Calculated properties

Compound & Symmetry & Theory & Result \\
\hline
RbLiTlSe2 & C2/m & r2SCAN+rVV10 & band centre from the Fermi level (filled shells, Se 4p) -2.51 eV \\
AsCdSbSn & No. 160 & r2SCAN+rVV10 & band centre from the Fermi level (filled shells, As 4p) -2.50 eV \\